Computed values

| crystal | space group | system | functional | result |
|---|---|---|---|---|
| GaB2NP2 | P3m1 | cell parameters taken from GaB2NAs2 | HSE06 hybrid DFT | calculated smallest direct gap 1.502 eV |
| Ti2CN | P6_3/mmc | - | rSCAN | density of states within about 0.2 eV of the Fermi level 0.375 states/eV per atom |